First-principles data

Calculations on the gas-phase dissociative ionization e⁻ + APTES → CH3CH2OSi(CH2CH2)(OCH2CH3)2 + CH2NH2⁺ + 2 e⁻ (parent molecule: (3-aminopropyl)triethoxysilane) with r2SCAN-D4//ωB97X-D3(BJ) (remark: not checked against measurements) yield a thermodynamic energy threshold E_thr at 0 K of 9.45 eV.